DFT results

At the optB88-vdW//rev-vdW-DF2 level, the reaction Mo((CH3)3CN)(N(CH3)2)* → Mo((CH3)3CN)* + N(CH3)2* on Mo(321) (remark: this method puts whole depositions too far uphill; a ligand is bound by another atom than usual) shows a reaction energy (each species adsorbed separately) of -0.42 eV.

According to rev-vdW-DF2, the reaction AlCl2* + CoCl2* → AlCl3* + CoCl* on Al/Co-terminated CoAl(110) (remark: this method puts whole depositions too far uphill; the program warned about an electronic state) has a reaction energy (each species adsorbed separately) of -0.14 eV.

At the optB88-vdW//rev-vdW-DF2 level, CCHNC(a) → CHC(a) + CN(a) on the nickel (111) surface (remark: not checked against measurements) shows a reaction energy (each species adsorbed separately) of 0.02 eV.

According to optB88-vdW//rev-vdW-DF2, AlI3* → AlI2* + I* on the Al-terminated θ-CuAl2(001) surface (remark: this method puts whole depositions too far uphill) has a reaction energy (each species adsorbed separately) of -0.10 eV.

According to r2SCAN+rVV10, the reaction [C6H13S]* + MoO2Cl2 → Cl* + [C6H13S]MoO2Cl at a full inhibitor layer of hexanethiol (bound by HexSH + OH* → C6H13S* + H2O; 4.5 per nm²) on a-Al2O3 (7.2 OH/nm²) (1.11 nm² supercell) (remark: not checked against measurements; one patch of a glass that a learned potential made; the slab has a lower form) has a reaction energy (from the separated reactants to the adsorbed products) of -0.46 eV.

At the RPBE//rev-vdW-DF2 level, the reaction Me-amd* + H2O* → HMe-amd* + OH* on Ir(111) (HMe-amd: N,N'-dimethylacetamidine, Me-amd: N,N'-dimethylacetamidinate) (remark: not checked against measurements) shows a reaction energy (each species adsorbed separately) of 0.82 eV.

According to RPBE//rev-vdW-DF2, CH2NH2(ads) → CHNH2(ads) + H(ads) on the Ru(0001) surface (remark: not checked against measurements) has a reaction energy (each species adsorbed separately) of -0.19 eV.

According to r2SCAN+rVV10, the reaction MoF6 → MoF5* + F* (with one of the surface's O pulled off it and onto the Mo in the product's settled form) on a-Ta2O5 (4.7 OH/nm²) (1.27 nm² supercell) (remark: not checked against measurements; one patch of a glass that a learned potential made; the slab has a lower form) has a reaction energy (from the separated reactants to the adsorbed products, with the surface annealed) of -1.80 eV.

According to rev-vdW-DF2 on r2SCAN+rVV10 geometries, the reaction In-O + H2O → In-OH + H-O of one molecule with one In-O bond in InGaZnO4 with an amorphous structure (one 2.12 Å bond, chosen for its low-lying saddle point, between the attacked In (bonded to 6 O) and the leaving O (bonded to 1 Zn and 2 In, at 116° and 138° to the bond)) (remark: the same calculation in r2SCAN+rVV10 missed its lab check on reaction energies; a learned potential made the glass; other bonds change too; the search is unsure in glasses with a metal; the attacked bond doesn't fully break) has a reaction energy (from the free gas and the empty glass, negative if favourable) of -0.20 eV.

According to r2SCAN+rVV10, the reaction MoO2Cl2 → MoO2Cl2* (between the inhibitors) at a full inhibitor layer of benzotriazole (bound by benzotriazole → C6H4N3* + ½ H2; 5.0 per nm²), less one molecule per cell, on clean TiN(100) (1.78 nm² supercell) (remark: not checked against measurements) has a reaction energy (from the separated reactants to the adsorbed products) of -2.11 eV.

According to ωB97M-V//r2SCAN+rVV10, the reaction O-H* + HfCp(NMe2)3 → O-Hf(C5H5)(NMe2)2* + HNMe2 (HfCp(NMe2)3 = (cyclopentadienyl)tris(dimethylamido)hafnium) at a full inhibitor layer of 1,3-dimethylimidazol-2-ylidene (bound by IMe + H* → C5H9N2*; 0.7 per nm²) on amorphous SiO2 with 4.1 OH per nm² (1.45 nm² cell) (remark: not checked against measurements; one patch of a glass that a learned potential made; the separated products may be too high; the slab has a lower form) has a reaction energy (from the separated reactants to the separated products) of -1.75 eV.

At the RPBE//rev-vdW-DF2 level, SiN_ads → N_ads + Si_ads on Al3Ti(110), Al-terminated (remark: not checked against measurements) shows a reaction energy (each species adsorbed separately) of -0.03 eV.

At the RPBE//r2SCAN+rVV10 level, the etch step (*Si)SiF3 + F(g) → *Si• + SiF4(g) (F• breaking the last Si-Si back bond; once the site has reacted with 2 F2; Ge in place of one of the site's Si neighbours) on Si(100)-(2×1) slab fully F-capped at the dimers, one F per dimer atom (1.18 nm² surface cell) (remark: not checked against measurements; its electronic state is in doubt) shows a reaction energy (from the separated reactants to the adsorbed products, before desorption) of -4.73 eV and a desorption energy of the gaseous product of -0.27 eV.

According to rev-vdW-DF2, bond cleavage in Ta(NH3)F3* yielding Ta(NH3)F2* + F* on ε-TaN(10-11) terminated by N atoms (remark: this method puts whole depositions too far uphill) has a reaction energy (each species adsorbed separately) of -0.69 eV.

At the optB88-vdW//rev-vdW-DF2 level, the surface reaction CH3NCHC(CH2)OH* → CH3NCHC(CH2)O* + H* on the Ni-terminated δ-Ni2Si(100) surface (axes b < a < c) (remark: not checked against measurements) shows a reaction energy (each species adsorbed separately) of -0.26 eV.

At the rev-vdW-DF2//r2SCAN+rVV10 level, the etch step (*Si)Ge(OH)3 + H2O(g) → *SiH + Ge(OH)4(g) (H2O breaking the last Ge-Si back bond; once the site has reacted with 2 H2O) on dimerized Si0.5Ge0.5(100)-(2×1) with all dimer atoms singly capped by hydrogen (Ge center with bond distances of 1.78, 1.79 and 1.80 Å to O and 2.39 Å to Si before reaction, 2.39 Å bond cleaved, 1.22 nm² simulation cell) (remark: not checked against measurements; may include the relief of strain in an etched pit; one random arrangement of the alloy) shows a reaction energy (from the separated reactants to the separated products) of 0.23 eV, a reaction energy (from the separated reactants to the adsorbed products, before desorption) of -0.18 eV and a desorption energy of the gaseous product of 0.41 eV.